First-principles data

compound, symmetry, system, theory, computed direct band gap [eV]
In2GaAlS5O, Cm, "-3.6% uniaxial strain along [010], other dimensions held", DFT (r2SCAN), 0.975